hydroxylated (101) surface of α-cristobalite SiO2, 4.9 OH nm⁻², all single silanols, reaction O-Co(C5H5)* + MeOH → O-Co(OMe)* + CpH (co-reactant's ligand exchange; following O-H* + CoCp2 → O-Co(C5H5)* + CpH; the grafted Co is bonded to one O and one OH of the surface), 1.63 nm² supercell | r2SCAN+rVV10 (remark: its electronic state is in doubt; the reference surface isn't in its lowest form; the reference surface relaxed to a lower form) | zero-point correction to the activation barrier (from the adsorbed state): -0.18 eV | zero-point correction to the adsorption energy before reaction: 0.10 eV